Within r2SCAN+U, Li3MnHP2O8 (P2_1) is found to have a net magnetic moment of 0.0 μB/atom.
Zr4Sc5 (I4/mmm) was studied in r2SCAN, where its net magnetic moment equals 0.0 μB/atom.
Within r2SCAN, Ir4Cu3O12 (Im-3) is found to have a net magnetic moment of 0.3 μB/atom.
Within r2SCAN, Sr2FeN2 (C2/m) is found to have a net magnetic moment of 0.0 μB/atom.
SnAlLa2 (Amm2) was studied in r2SCAN, where its net magnetic moment equals 0.3 μB/atom.
Within r2SCAN, Cr5NaS8 (Cm) is found to have a net magnetic moment of 0.0 μB/atom.
Np2H2IBr3 (P3m1) was studied in r2SCAN+rVV10, where its net magnetic moment equals 0.0 μB/atom.
MnCd2CsBr8 (P-1) was studied in r2SCAN+U+rVV10, where its net magnetic moment equals 0.0 μB/atom.
Ir6Ni5Co (Immm) was studied in r2SCAN, where its net magnetic moment equals 0.2 μB/atom.
Within r2SCAN+U, FeLuSr2O6 (Fm-3m) is found to have a net magnetic moment of 0.0 μB/atom.
Within r2SCAN, Nb5VMo4 (P4/mmm) is found to have a net magnetic moment of 0.0 μB/atom.
Within r2SCAN, Mn5Fe5Si2C2 (Cmcm) is found to have a net magnetic moment of 1.3 μB/atom.